Simulation summary

[r2SCAN+rVV10] HfZrCN [C2/m], 1 + 1 superlattice: DOS near E_F (about ±0.4 eV) = 0.221 states/eV per atom
[rev-vdW-DF2] trigonal TiReS2TeSe [P3m1], (2,2) superlattice: DOS near E_F (about ±0.4 eV) = 0.770 states/eV per atom
[GGA-PBE] tetragonal Bi4O4TeS [P4/nmm], (2,2) superlattice: DOS near E_F (about ±0.4 eV) = 0.052 states/eV per atom
[RPBE] hexagonal NiFe2Co [P-6m2]: DOS near E_F (about ±0.4 eV) = 1.180 states/eV per atom, DOS spin polarization near E_F = -61.70 %, largest on-site spin moment = 2.554 μB
[r2SCAN+D3(BJ)] Ca2N [R-3m]: DOS near E_F (about ±0.4 eV) = 0.273 states/eV per atom
[WC] monoclinic TaSb2 [C2/m]: DOS near E_F (about ±0.4 eV) = 0.198 states/eV per atom
[GGA-PBEsol] orthorhombic ZrTaSi2 [Pmn2_1]: DOS near E_F (about ±0.4 eV) = 0.443 states/eV per atom
[r2SCAN+rVV10] trigonal HfZrVN3 [P3m1] (remark: doubtful): DOS near E_F (about ±0.4 eV) = 0.528 states/eV per atom
[r²SCAN] MnP-type PdSi [Pnma]: DOS near E_F (about ±0.4 eV) = 0.249 states/eV per atom
[GGA-PBEsol] Zr2PdPtSi4 [Pm], 1 + 1 superlattice: DOS near E_F (about ±0.4 eV) = 0.325 states/eV per atom
[GGA-PBEsol] hcp Co [P63/mmc] (remark: doubtful): DOS near E_F (about ±0.4 eV) = 0.992 states/eV per atom, DOS spin polarization near E_F = -44.45 %
[LDA] monoclinic ZrSnSe2S2 [Pm], (1,1) superlattice: DOS near E_F (about ±0.4 eV) = 0.208 states/eV per atom
[vdW-DF2] orthorhombic MnCoPt2Pd2Ni2 [Pmmm], (2,2) superlattice: DOS near E_F (about ±0.4 eV) = 1.080 states/eV per atom, DOS spin polarization near E_F = -40.02 %, largest on-site spin moment = 3.676 μB
[WC] orthorhombic FeCoB2 [Amm2]: DOS near E_F (about ±0.4 eV) = 0.644 states/eV per atom, DOS spin polarization near E_F = -17.33 %, largest on-site spin moment = 0.807 μB
[WC] AgIn [C2/m]: DOS near E_F (about ±0.4 eV) = 0.326 states/eV per atom
[GGA-PBE] monoclinic Pd2NiPtGe4 [Pm], (2,2) superlattice: DOS near E_F (about ±0.4 eV) = 0.284 states/eV per atom